According to RPBE + harmonic transition-state theory on rescaled rev-vdW-DF2 geometries and vibrations, outward diffusion of F at the Al/Co-terminated CoAl(110) surface (the most weakly bound atom of an adsorbed layer of 4.4 F atoms/nm² (3 per cell), with the others left on the surface, from its most stable site up to 2.15 Å deep to that on the surface) (remark: not checked against measurements) has a log₁₀[k(200 °C)/s⁻¹] of 12.6, a log₁₀[k(300 °C)/s⁻¹] of 12.7 and a log₁₀[k(400 °C)/s⁻¹] of 12.7. At the transition-state theory on r²SCAN+rVV10 level, the reaction Ge-Ge + H2O → Ge-OH + H-Ge of one molecule with one Ge-Ge bond in a-GeSe (breaking one 2.65 Å bond picked to give a low-energy transition state, where the target Ge bonds to 2 Se and 2 Ge and the outgoing Ge to 2 Se and 2 Ge, making angles of 99°, 108° and 140° with the bond being broken) (remark: not checked against measurements; a learned potential made the glass; may be several orders of magnitude too high; the highest of 2 saddles; no tunnelling or back reaction) shows a log10 rate coefficient (s⁻¹, molecule already at the bond, 25 °C) of -1.1 and a base-10 logarithm of the per-bond reaction rate in s⁻¹ under equilibrium with the gas phase (p = 1 bar, T = 25 °C) of -10.0.